Computed values

α-cristobalite SiO$_2$(101) slab bearing 4.9 single silanols (≡Si-OH) per square nanometer of surface, band of the O-H stretch of OH bonded to Ga (one mode per cell) at the reacting site after the step Ga-O-H* + HfCl4 → Ga-O-HfCl3* + HCl (earlier: GaMe3 binds at O-H and loses Me as CH4, then H2O replaces the grafted group's Me with OH, releasing CH4 (twice)), 1.6 nm² cell by GGA-PBEsol (remark: such values missed their lab check in r2SCAN+rVV10; another conformer than in r2SCAN+rVV10; the product may have lower forms) => harmonic frequency ω 3734 cm^-1
hydroxylated α-Al$_2$O$_3$(0001) with a bridging OH density of 15.3 nm⁻², band of the rock of CH3 bonded to Si (the highest in wavenumber of 3 such; one mode per cell) at the reacting site after the step O-H* + O-SiMe2(NMe2)* → (O)2SiMe2* + HNMe2 (earlier: SiMe2(NMe2)2 binds at O-H and loses NMe2 as HNMe2), 1.4 nm² cell by rev-vdW-DF2 (remark: such values missed their lab check in r2SCAN+rVV10; the product may have lower forms) => harmonic frequency ω 836 cm^-1
4H-SiC (space group P6$_3$mc), complex formed by a vanadium-for-Si substitution and antisite Si on the C sublattice, 4H polytype, charge +3, Cs symmetry, local vibrational mode: the highest of 4, mainly a stretch of C-Si by HSE06 at r²SCAN's lattice (remark: may lie within the host's longitudinal optical band) => harmonic frequency ω 997 cm^-1
zinc-blende GaAs, Si–Se complex ($\mathrm{Si_{As}}$–$\mathrm{Se_{As}}$), charge 0, Cs symmetry, local vibrational mode: the 2nd highest of 3 by PBEsol at r²SCAN's lattice => vibrational wavenumber in the harmonic approximation using a cell with 64 sites and a single k point 394 cm^-1
bare Ru(0001), band of the symmetric C-H stretch of CH3 bonded to three Ru (2 modes per cell) at the reacting site before the step AlMe2* → AlMe* + Me* (earlier: AlMe3 monomer dissociates at its bond to Me), 1.0 nm² cell by GGA-PBEsol (remark: such values missed their lab check in r2SCAN+rVV10; one Me had left the Al atom beforehand, which the equation doesn't show; other bonds also changed, which the equation doesn't show) => intensity-weighted average harmonic wavenumber 2627 cm^-1
Ir(111) with no preadsorbed species, band of the rock of CH3 bonded to Si (the highest in wavenumber of 3 such; 3 modes per cell) at the reacting site after the step SiHMe3 → SiMe3* + H*, 1.0 nm² cell by r²SCAN+rVV10 (remark: such values missed their lab check in r2SCAN+rVV10; the product may have lower forms) => intensity-weighted average harmonic wavenumber 818 cm^-1, ω$_{harm}$ (D in place of H) 672 cm^-1
Mo(110) with no preadsorbed species, band of the rock of CH3 bonded to N (the 3rd highest in wavenumber of 4 such; one mode per cell) at the reacting site before the step NMe2* → NMe* + CH3* (earlier: NMe2 is adsorbed alone), 1.1 nm² cell by r²SCAN+rVV10 (remark: such values missed their lab check in r2SCAN+rVV10) => harmonic frequency ω 1072 cm^-1, ω$_{harm}$ (D in place of H) 826 cm^-1
(110)-oriented silicon with hydrogen surface termination outside the reaction site, band of the bend of SiH bonded to three Si (mixed with the bend of SiH bonded to Ge and two Si; one mode per cell) beside the reacting site before the step SiH2Cl2(g) → SiHCl2* + H* (at two bonded surface atoms (bare Ge and bare Ge)), 1.3 nm² cell by rev-vdW-DF2 => harmonic frequency ω 617 cm^-1
hydroxyl-terminated monoclinic HfO$_2$(-111) with 2.3 terminal and 2.3 bridged OH per nm², band of the bend of OH bonded to Hf (one mode per cell) at the reacting site before the step O-H* + O-MoO2Cl* → (O)2MoO2* + HCl (earlier: MoO2Cl2 binds at O-H and loses Cl as HCl), 1.3 nm² cell by GGA-PBEsol (remark: such values missed their lab check in r2SCAN+rVV10; other bonds also changed, which the equation doesn't show) => harmonic frequency ω 680 cm^-1
β-Si$_3$N$_4$(0001) surface terminated with 6.0 NH$_2$ and 6.0 NH per nm², band of the symmetric Si-Cl stretch of Cl bonded to Si (mixed with the skeletal bend at SiH bonded to two Cl and N; one mode per cell) at the reacting site after the step N-H* + SiHCl3 → N-SiHCl2* + HCl, 1.5 nm² cell by rev-vdW-DF2 (remark: such values missed their lab check in r2SCAN+rVV10; the product may have lower forms; less sure, as it couples to atoms that were held) => harmonic frequency ω 486 cm^-1
bixbyite In2O3 (space group Ia-3), Ti on In's site next to interstitial O, charge -1, C1 symmetry, local vibrational mode: the 3rd highest of 4 by RPBE at r²SCAN's lattice (remark: its lab check passed, but had no case like this) => harmonic frequency ω 680 cm^-1
rhombohedral LaAlO3 (space group R-3c), vacancy of La next to interstitial H, charge -2, C2 symmetry, local vibrational mode: the highest of 2, mainly a stretch of O-H by PBEsol at r²SCAN's lattice => harmonic frequency ω 3568 cm^-1